PBEsol run on C interstitial at the asymmetric Σ27 (1 -4 1)/(-11 -4 5) grain boundary in fcc Ir (35.4° misorientation), site ranked 1 of 148 from the most stable by a learned potential, 1.06 solute atoms per nm² (remark: not checked against measurements) finished: energy change on moving the solute from its most stable site in bulk Ir to this site (negative if bound) = -2.32 eV
r²SCAN+rVV10 run on borophosphosilicate glass (Si28B6P4O75, B:P:Si = 3:2:14), reaction P=O + HCl → P(Cl)-OH of one molecule with one P=O bond, at one 1.45 Å bond picked as typical, with the attacked P bonded to O at 1.45, O at 1.56, O at 1.56 and O at 1.58 Å, and the double bond's O to 1 P, before the molecule comes (remark: the glass is a bond-switching model) finished: Bader charge on P at the site of attack = 3.77 e, q_Bader(double-bond O) = -1.47 e
r²SCAN-D4//ωB97X-D3(BJ) run on gas-phase dissociative electron attachment e⁻ + MoO2(NH2)(iPr-amd) → MoO2(NH2)⁻ + iPr-amd, iPr-amd: N,N'-diisopropylacetamidinato (remark: not checked against measurements) finished: 0 K thermochemical threshold energy = 2.34 eV
DD-PBE0 on HSE06 geometries run on wurtzite aluminium nitride, complex of Ti incorporated on the Al sublattice and Sc incorporated on the Al sublattice, charge -1, spin 1, about Cs symmetry, nucleus: Sc with 4 N at 2.05 to 2.09 Å, part of the defect, 2.85 Å from the atom with the most spin finished: spin-up minus spin-down electron count in the atom's Voronoi cell = 0.199 electrons
LAK on r²SCAN geometries run on amorphous In-Ga-Zn-O (In:Ga:Zn = 4:1:1), In atom (bonded to 6 O; 3.90 Å from the defect) at an O vacancy holding one H (charge +1; as H on metal; the missing O was bonded to 4 In; nearest metals In at 2.1 Å, In at 2.3 Å, In at 2.5 Å, In at 2.6 Å and Ga at 3.3 Å) (remark: such values missed their lab check, which had only other elements; a learned potential made the glass) finished: ¹¹⁵In quadrupolar coupling constant C_Q = -163 MHz
DD-r²SCAN run on baddeleyite-type hafnium(IV) oxide, complex of N in an interstitial position and Sn incorporated on the Hf sublattice, in its lowest form at each charge (remark: not checked against measurements) finished: lowest of the three principal elastic dipole components, charge -3, Fermi level pinned to the VBM (positive = lattice dilation) = -2.6 eV, intermediate principal value of the elastic dipole tensor (positive = expansive) for charge state -3, Fermi level at the VBM = 7.7 eV, largest principal elastic dipole component, q = -3, Fermi level referenced to and set at the VBM (positive sign for lattice dilation) = 22.7 eV
r²SCAN with half a core hole run on amorphous In-Ga-Zn oxide (In:Ga:Zn = 2:2:1), O atom (neighbours Ga at 1.85 Å (which has 4 O), Ga at 1.91 Å (5 O), In at 2.27 Å (6 O)), defect-free, quenched sample 5, 1 eV broadening, energy scale calibrated to ZnO's measured peak (remark: not checked against measurements; a learned potential made the glass) finished: O K-edge absorption intensity at the top of peak 1 of 4 (as a cross section) = 1.23 Mb, O K-edge XAS intensity at the top of peak 2 of 4 (as a cross section) = 1.19 Mb, σ_peak (O K-edge XAS, peak 3 of 4) = 0.72 Mb, peak absorption cross section σ_peak at the oxygen K edge (4th peak out of 4) = 0.45 Mb
ωB97X-D3(BJ) run on gas-phase TS for protolytic formation of Ga(CH3CH2O)(CH3)2 from Ga(CH3)3 and CH3CH2OH with release of CH4, singlet path finished: interatomic distance R(H-C) of the incipient bond = 1.43 Å, Mayer bond order of the forming H-C bond = 0.44
optB88-vdW//rev-vdW-DF2 run on Ni(iPr-amd)2 adsorbed on Al-terminated NiAl(100), iPr-amd: N,N'-diisopropylacetamidinate (remark: the same calculation in rev-vdW-DF2 missed its lab check; an adsorbed state has a lower form, perhaps behind a barrier; some starts fell apart, so it may be short-lived) finished: adsorbate binding energy (negative = attractive) = -1.41 eV, ΔEf [Ni(s), CH4(g), NH3(g), H2(g) reference] = 13.26 eV
one-shot HSE06 on r²SCAN+rVV10 orbitals and geometries run on a free-standing (001) film of 6 cation layers cut from antipolar orthorhombic (Pbca) HfO2, indexed on a 10.0 × 5.2 × 5.0 Å cell, bare, doped with 1 Al for Hf and 1 interstitial H per 52 Å² cell, dopants in the second cation layer (remark: not checked against measurements; includes a lasting rearrangement of the host; includes a move of the H to the surface; the k-mesh can miss a band edge) finished: ionization potential (IP) at the face nearest the dopants = 6.82 eV, ionisation energy of the far face = 7.84 eV, electron affinity of the surface near the dopants = 1.59 eV, E_vac − E_CBM at the far surface = 2.61 eV, computed E_gap (counting any surface states) = 5.23 eV
r²SCAN+rVV10 run on cubic zinc telluride, Mo incorporated on the Zn sublattice (remark: this charge state isn't settled) finished: nearest-neighbour distance dNN of Mo (neighbour: Te), charge +2 = 2.66 Å, magnitude of the Mo displacement from its lattice site for defect charge +2 = 0.11 Å, nearest-neighbour distance dNN of Mo (neighbour: Te), charge +1 = 2.69 Å, magnitude of the Mo displacement from its lattice site for defect charge +1 = 0.11 Å, nearest-neighbour distance dNN of Mo (neighbour: Zn), charge -1 = 2.68 Å, magnitude of the Mo displacement from its lattice site for defect charge -1 = 2.51 Å
HSE06 run on boron nitride (F-43m), N-on-B antisite, charge -1, spin 1/2, about Cs symmetry, nucleus: B with 4 N at 1.48 to 1.58 Å, 1.48 Å from the atom with the most spin, mean of 2 alike (remark: in a test radical the isotropic part was over 25% off the all-electron value) finished: smallest-magnitude ¹¹B A-tensor principal component = -9.41 MHz, boron-11 HFC principal value (second largest in magnitude) = -14.7 MHz, largest-magnitude principal value of the ¹¹B hyperfine tensor = -16.8 MHz, core contribution to A_iso(¹¹B) = 1.12 MHz